Calculated properties

compound, symmetry, case, theory, remark, result, measured
cubic Na₂TiCl₆, Fm3̄m, -, PBE, -, mean electronic relative permittivity 3.763; long-wavelength refractive index (mean over directions) 1.940; birefringence (extraordinary less ordinary index) 0.000, -
orthorhombic GaAl₃As₄, Amm2, -3% [100] uniaxial strain, PBEsol, "doubtful: the k-mesh, or the interpolation on it, may be too coarse", mean electronic relative permittivity 10.41, -
LiTl2InF6, Fm-3m, -1% uniaxial strain along [001], r2SCAN, -, mean electronic relative permittivity 2.943; long-wavelength refractive index (mean over directions) 1.715; birefringence (extraordinary less ordinary index) 0.003, -
InGa2P3, P3m1, +1% biaxial strain in the (0001) plane, PBEsol, doubtful, mean electronic relative permittivity 11.36; long-wavelength refractive index (mean over directions) 3.370, -
CsBa2AsBr2, P-6m2, +0.75% biaxial strain in the (0001) plane, PBE, doubtful, mean electronic relative permittivity 4.759, -
ScAlN2, P4/mmm, -, LDA, doubtful, mean electronic relative permittivity 9.899, -
hexagonal WMoS₂Se₂, P6̄m2, -, LDA, doubtful, mean electronic relative permittivity 13.48, -
chalcopyrite AgAlTe₂, -, -, LDA, doubtful, mean electronic relative permittivity 9.271; long-wavelength refractive index (mean over directions) 3.045, -
tetragonal Zn₂STe, P4̄m2, "(001) plane strained biaxially by -3%, remaining dimensions unchanged", PBE, doubtful, mean electronic relative permittivity 7.580, -
cubic AlN, Fm3̄m, -, PBEsol, -, mean electronic relative permittivity 5.152; long-wavelength refractive index (mean over directions) 2.270; birefringence (extraordinary less ordinary index) 0.000, "AlN (P63mc): electronic permittivity 4.6; AlN (wurtzite, P63mc): refractive index 2.15 (300 K, infrared)"
trigonal InAlN₂, P3m1, -, PBE+D3(BJ), doubtful, mean electronic relative permittivity 6.155, -
willemite-II Si₃N₄, -, under biaxial strain of -3% in the (111) plane, r2SCAN, -, mean electronic relative permittivity 4.363, unstrained Si3N4 (amorphous): electronic permittivity 3.8
trigonal BaAg₂S₂, P3̄m1, -, PBEsol, doubtful, mean electronic relative permittivity 7.946; long-wavelength refractive index (mean over directions) 2.819, -
cubic Cu₄OS, P4̄3m, +1% [111] uniaxial strain, PBEsol, doubtful, mean electronic relative permittivity 9.955; long-wavelength refractive index (mean over directions) 3.155, -
orthorhombic Ga₂PAs, Pmn2₁, under biaxial strain of +1% in the (001) plane, PBEsol, doubtful, mean electronic relative permittivity 12.25; long-wavelength refractive index (mean over directions) 3.501, -
zinc blende GaN, -, under an applied pressure of 3 GPa, PBE, -, mean electronic relative permittivity 6.005; long-wavelength refractive index (mean over directions) 2.450; birefringence (extraordinary less ordinary index) 0.000, "GaN (zinc blende, F-43m) at ambient pressure: electronic permittivity 5.35 (single crystal, 300 K); GaN (zincblende, F-43m) at ambient pressure: refractive index 2.3 (at 1550 nm)"
SnO2, P3121, -, r2SCAN+D3(BJ)-ATM, -, mean electronic relative permittivity 3.902; long-wavelength refractive index (mean over directions) 1.976, "SnO2 (P42/mnm): electronic permittivity 4.1 (approximate value), refractive index 2 (mean index)"
trigonal HgZn₃S₃Se, P3m1, -, PBEsol, doubtful, mean electronic relative permittivity 7.449; long-wavelength refractive index (mean over directions) 2.729, -
trigonal TiSiC₂, P3m1, under biaxial strain of +1.5% in the (0001) plane, PBEsol, doubtful, mean electronic relative permittivity 13.61, -
GaAl2As3, P3m1, -, PBEsol, doubtful, mean electronic relative permittivity 10.82, -
Al2PAs, P-4m2, +1% uniaxial strain along [110], PBEsol, doubtful, mean electronic relative permittivity 8.930, -
monoclinic YAlN₂, C2/m, -, r2SCAN, doubtful, mean electronic relative permittivity 6.863; long-wavelength refractive index (mean over directions) 2.620, -
orthorhombic Zn₅SSe₃Te, Imm2, "(001) plane strained biaxially by +1.6%, remaining dimensions unchanged", PBE, doubtful, mean electronic relative permittivity 7.602; long-wavelength refractive index (mean over directions) 2.757, -
WMoTe4, Cm, at 3 GPa, PBE+D3(BJ), doubtful, mean electronic relative permittivity 19.01; long-wavelength refractive index (mean over directions) 4.361, -
tetragonal MgZnO₂, P4̄m2, -, PBE+U+D3(BJ), -, mean electronic relative permittivity 3.708, -
cubic CsBr, Fm3̄m, with the lattice vectors of CsCl, LDA, -, mean electronic relative permittivity 3.037; long-wavelength refractive index (mean over directions) 1.743; birefringence (extraordinary less ordinary index) 0.000, "unstrained CsBr (Pm-3m): electronic permittivity 2.78, refractive index 1.6971 (at 589 nm, 297 K)"
tetragonal Ga₂AlPAs₂, I4̄m2, under biaxial strain of +3% in the (001) plane, PBE, doubtful, mean electronic relative permittivity 12.45; long-wavelength refractive index (mean over directions) 3.529, -
rhombohedral BaTiO3, R3m, -, PBEsol, -, mean electronic relative permittivity 6.218; long-wavelength refractive index (mean over directions) 2.494; birefringence (extraordinary less ordinary index) -0.062, "BaTiO3 (P4mm): electronic permittivity 5.4, size of the birefringence 0.064 (single crystal, at 600 nm); BaTiO3 (phase not stated): refractive index 2.34 (at 589 nm, listed as isotropic)"
tetragonal SrTiO₃, I4/mcm, -, LDA, -, mean electronic relative permittivity 6.387; long-wavelength refractive index (mean over directions) 2.527, "SrTiO3 (Pm-3m): electronic permittivity 6.1 (refractive index squared), refractive index 2.49 (average index, visible)"
orthorhombic BC₂N, P222₁, under an applied pressure of 6 GPa, PBEsol+D3(BJ), -, mean electronic relative permittivity 5.655, -
cubic CsH, Pm3̄m, -, PBE+D3(BJ), -, mean electronic relative permittivity 3.679; long-wavelength refractive index (mean over directions) 1.918; birefringence (extraordinary less ordinary index) 0.000, CsH (Fm-3m): refractive index 1.28 (at 589 nm)
SrZrO3, R3m, -, PBEsol, -, mean electronic relative permittivity 4.585; long-wavelength refractive index (mean over directions) 2.141; birefringence (extraordinary less ordinary index) -0.011, -